Simulation summary

Formula  Functional  Remark  ΔH‡(298 K) relative to separated reactants on the singlet surface [kJ/mol]
gas-phase reaction of RhCl(CO)<sub>2</sub> with CH<sub>4</sub> giving the oxidative-addition product RhH(CH<sub>3</sub>)Cl(CO)<sub>2</sub>  PBE0-D3(BJ)//ωB97X-D3(BJ)  the same calculation in ωB97M-V missed its lab check on activation energies  63.6